Computed values

When a tin-on-germanium substitution (SnGe) in Y4Ir7Ge6 (space group Im-3m, #229) (doped with 16.7% tin) is calculated with v2-sregTM, the DOS near E_F (about ±0.4 eV) is 0.368 states/eV per atom. We ran HSE06 on TiPtSO3 (space group Cm, #8) (remark: doubtful: it includes the strain energy of another functional's geometry) and found that its energy of mixing ΔE_mix (reference states: TiPtO4 and TiPtS4, both in space group I41md) is 157.0 meV per atom. When a neutral vacant sulfur site (VS) (site 1 of 4) in Zn3S2Se (space group Pm, #6) (24-site supercell, all Δμ = 0 relative to the elemental phases) is calculated with PET-OMat-S (machine-learned potential), the energy of formation is 3.60 eV. When a neutral C interstitial in TaMo7 (space group P4/mmm) (32-atom cell, Ta-rich) is calculated with PBEsol, the energy of formation is 1.24 eV. We ran vdW-DF3-opt2 on Sc2Zr3C4 (space group C2/m) and found that its DOS near E_F (about ±0.2 eV) is 0.444 states/eV per atom. We ran PBEsol on the (110) La2AgP2O surface (space group C2/m, #12) (4.0 Å slab) and found that its ionisation energy is 2.80 eV. When a neutral boron interstitial defect (B(i)) in La8Si5As (space group I-4, #82) (28-site supercell) is calculated with HISS, the DOS near E_F (about ±0.4 eV) is 0.435 states/eV per atom. We ran HSE06@PBE on LiBC (space group P63/mmc, #194) and found that its calculated lowest direct band-gap energy E_dir is 1.943 eV. When Sc2Ti2Sn2O (space group I4/mmm, #139) is calculated with vdW-DF-C09, the DOS near E_F (about ±0.4 eV) is 0.860 states/eV per atom. We ran B1WC on a neutral vacant molybdenum site (VMo) (site 2 of 2) in TiMo2Se2Te4 (space group P3m1, #156) (36-site supercell) and found that its largest local spin magnetic moment μ_spin is 0.101 Bohr magnetons. We ran PBEsol on the (110) CaMgYZn surface (space group F-43m, #216) (10.4 Å slab) and found that its E_surf is 0.86 J m⁻². When a neutral vacant beryllium site (VBe) in BeH2 (space group I-42d, #122) (Be-rich environment, 48 atoms per supercell) is calculated with MACE-MPA-0 (machine-learned potential), the energy of formation is 2.56 eV.